{"formula": "Cu₂WO₅", "sg": "No. 12", "xc": "r2SCAN+U", "modulus of rigidity [GPa]": 20, "elastic modulus [GPa]": 55}